{"formula": "Ni5Pd", "sg": "Pmmn", "xc": "r2SCAN + SOC", "orbital magnetic moment of palladium with spins along the a axis [μB]": 0.025, "orbital contribution to the Pd magnetic moment with spins oriented along the c axis [μB]": 0.025}
{"formula": "FeNiRh2", "sg": "P4/mmm", "xc": "r2SCAN + SOC", "orbital contribution to the Fe magnetic moment with spins oriented along the c axis [μB]": 0.054, "orbital contribution to the Ni magnetic moment with spins oriented along the c axis [μB]": 0.049, "orbital contribution to the Rh magnetic moment with spins oriented along the c axis [μB]": 0.045, "orbital magnetic moment of iron with spins along the a axis [μB]": 0.058, "orbital magnetic moment of nickel with spins along the a axis [μB]": 0.046, "orbital magnetic moment of rhodium with spins along the a axis [μB]": 0.053}
{"formula": "Cr2CoC", "sg": "Pnma", "xc": "r2SCAN + SOC", "orbital magnetic moment of chromium with spins along the a axis [μB]": -0.002, "orbital contribution to the Cr magnetic moment with spins oriented along the c axis [μB]": -0.002}
{"formula": "CaMnRhGe2", "sg": "I-4m2", "xc": "r2SCAN + SOC", "m_orb(Mn) for M ∥ [−0.85 0 1] [μB]": 0.018, "m_orb(Ge) for M ∥ [−0.85 0 1] [μB]": 0.003, "Mn orbital moment for magnetization along the b axis [μB]": 0.017, "Ge orbital moment for magnetization along the b axis [μB]": 0.002}
{"formula": "MgMnV2O6", "sg": "C2/c", "xc": "r2SCAN + SOC", "m_orb(V) for M ∥ [−0.13 0 1] [μB]": -0.013}
{"formula": "Ag2NiCr3Se8", "sg": "R-3m", "xc": "r2SCAN + SOC", "orbital contribution to the Ni magnetic moment with spins oriented along the c axis [μB]": 0.025, "orbital contribution to the Cr magnetic moment with spins oriented along the c axis [μB]": -0.007, "orbital magnetic moment of nickel with spins along the a axis [μB]": 0.026, "orbital magnetic moment of chromium with spins along the a axis [μB]": -0.008}
{"formula": "MnN", "sg": "F-43m", "xc": "r2SCAN + SOC", "Mn orbital moment for magnetization along [1 −1 1] [μB]": -0.012, "N orbital moment for magnetization along [1 −1 1] [μB]": -0.005, "Mn orbital moment for magnetization along [110] [μB]": -0.005}
{"formula": "NaMnBrCl2", "sg": "Cmcm", "xc": "r2SCAN + SOC", "orbital magnetic moment of manganese with spins along the a axis [μB]": 0.009, "Mn orbital moment for magnetization along the b axis [μB]": 0.009}
{"formula": "Co2RuIr", "sg": "I-4m2", "xc": "r2SCAN + SOC", "orbital contribution to the Ru magnetic moment with spins oriented along the c axis [μB]": 0.021, "orbital contribution to the Ir magnetic moment with spins oriented along the c axis [μB]": -0.012, "orbital magnetic moment of ruthenium with spins along the a axis [μB]": 0.038}
{"formula": "RhPd6Cu", "sg": "P4/mmm", "xc": "r2SCAN + SOC", "orbital contribution to the Rh magnetic moment with spins oriented along the c axis [μB]": 0.100, "orbital contribution to the Cu magnetic moment with spins oriented along the c axis [μB]": 0.002, "orbital magnetic moment of rhodium with spins along the a axis [μB]": 0.109, "orbital magnetic moment of copper with spins along the a axis [μB]": 0.001}
{"formula": "SrEuH2Br2", "sg": "P4mm", "xc": "r2SCAN + SOC", "orbital contribution to the Eu magnetic moment with spins oriented along the c axis [μB]": -0.022, "orbital magnetic moment of europium with spins along the a axis [μB]": -0.013}
{"formula": "V6FePt", "sg": "Amm2", "xc": "r2SCAN + SOC", "Fe orbital moment for magnetization along the b axis [μB]": 0.045, "orbital magnetic moment of platinum with spins along the a axis [μB]": 0.010}
{"formula": "VCrB3", "sg": "Cmcm", "xc": "r2SCAN + SOC", "m_orb(V) for M ∥ [0.42 0.14 1] [μB]": -0.002, "m_orb(Cr) for M ∥ [0.42 0.14 1] [μB]": -0.005, "m_orb(V) for M ∥ [0.43 −0.22 1] [μB]": 0.001, "m_orb(Cr) for M ∥ [0.43 −0.22 1] [μB]": -0.005}
{"formula": "WMn3Pt12", "sg": "P4/mmm", "xc": "r2SCAN + SOC", "orbital magnetic moment of tungsten with spins along the a axis [μB]": -0.004}
{"formula": "Co4RhPt", "sg": "Cmcm", "xc": "r2SCAN + SOC", "Rh orbital moment for magnetization along the b axis [μB]": 0.050, "Pt orbital moment for magnetization along the b axis [μB]": 0.112, "orbital magnetic moment of rhodium with spins along the a axis [μB]": 0.053, "orbital magnetic moment of platinum with spins along the a axis [μB]": 0.106}
{"formula": "MnAuAl2", "sg": "P4/mmm", "xc": "r2SCAN + SOC", "orbital contribution to the Mn magnetic moment with spins oriented along the c axis [μB]": 0.015, "orbital magnetic moment of manganese with spins along the a axis [μB]": 0.019}
{"formula": "1T-Gd2CCl2", "sg": "P-3m1", "xc": "r2SCAN + SOC", "orbital magnetic moment of gadolinium with spins along the a axis [μB]": 0.011, "m_orb(Gd) for M ∥ [0.35 0.70 1] [μB]": 0.010}
{"formula": "Mn2AsP", "sg": "Pmmn", "xc": "r2SCAN + SOC", "orbital magnetic moment of manganese with spins along the a axis [μB]": 0.014, "orbital magnetic moment of arsenic with spins along the a axis [μB]": 0.009, "orbital contribution to the Mn magnetic moment with spins oriented along the c axis [μB]": 0.019, "orbital contribution to the As magnetic moment with spins oriented along the c axis [μB]": 0.006}
{"formula": "Sc3MnRh4", "sg": "R-3m", "xc": "r2SCAN + SOC", "orbital contribution to the Mn magnetic moment with spins oriented along the c axis [μB]": 0.013, "orbital magnetic moment of manganese with spins along the a axis [μB]": 0.012}
{"formula": "ZrMnP", "sg": "P-62m", "xc": "r2SCAN + SOC", "Mn orbital moment for magnetization along the b axis [μB]": 0.019, "orbital contribution to the Mn magnetic moment with spins oriented along the c axis [μB]": 0.022}
{"formula": "FePt8Al2", "sg": "C2/m", "xc": "r2SCAN + SOC", "Fe orbital moment for magnetization along the b axis [μB]": 0.055, "m_orb(Fe) for M ∥ [0.76 0 1] [μB]": 0.061}
{"formula": "ScVSb", "sg": "Pnma", "xc": "r2SCAN + SOC", "orbital contribution to the V magnetic moment with spins oriented along the c axis [μB]": -0.019}
{"formula": "ScMn2Pt9", "sg": "P4/mmm", "xc": "r2SCAN + SOC", "orbital contribution to the Sc magnetic moment with spins oriented along the c axis [μB]": 0.010, "orbital contribution to the Mn magnetic moment with spins oriented along the c axis [μB]": 0.022, "orbital magnetic moment of scandium with spins along the a axis [μB]": 0.011, "orbital magnetic moment of manganese with spins along the a axis [μB]": 0.022}
{"formula": "Fe4Ni5Pd2", "sg": "C2/m", "xc": "r2SCAN + SOC", "m_orb(Pd) for M ∥ [0.10 0 1] [μB]": 0.024, "Pd orbital moment for magnetization along the b axis [μB]": 0.023}